Computed values

With r2SCAN, we obtain for Pt3Ir2CuAl6 (space group Cmmm, #65) an electronic density of states near the Fermi level (within about 0.4 eV) of 0.243 states/eV per atom.
With LDA, we obtain for BaSrTl4Te4 (space group P2/m, #10) a volume per atom of 34.8 Å³ per atom.
With PBEsol, we obtain for Ba3CaLa2N4 (space group Pm, #6) an electronic density of states near the Fermi level (within about 0.2 eV) of 0.363 states/eV per atom.
With r2SCAN, we obtain for Hf6PtSn (space group P3, #143) a formation energy of -0.44 eV/atom.
Calculations on Cs2BaZn2Se4 (space group C2/m) with SevenNet-0+D3(BJ) (machine-learned potential) yield a volume per atom of 32.4 Å³ per atom.
With GAM, we obtain for VAu5Ag2 (space group I4/mmm, #139) a magnetic moment of 0.37 Bohr magnetons per atom.
With PBEsol, we obtain for Re5Fe (space group Cmmm, #65) (on the lattice of Mn5Fe) a bulk modulus K of 1051 GPa.
Calculations on C5N4 (space group R3c, #161) (at 1 GPa) with rev-vdW-DF2 yield a calculated bandgap energy of 5.41 eV.
Calculations on C4H4As8 (space group P21/c, #14) (at 16 GPa) with r2SCAN yield an a of 9.538 Å, a b lattice parameter of 5.494 Å, a c-axis length of 10.94 Å, a density ρ of 5.298 g/cm3, a nearest-neighbor distance averaged over all atoms of 1.601 Å and a shortest H–neighbor distance in the first coordination shell of 1.079 Å.
With PBEsol+D3(BJ), we obtain for Cu2CdSiS3Te (space group Cm, #8) (remark: doubtful: it includes the strain energy of another functional's geometry) a formation energy of -0.39 eV/atom.
With r2SCAN, we obtain for Mo4Mn5CrCo2 (space group C2/m, #12) a bulk modulus K of 298 GPa.
Calculations on NaIn3Sb2Te2 (space group P-4m2, #115) with PBEsol (remark: without LO-TO splitting) yield a top zone-centre optical mode of 185 1/cm.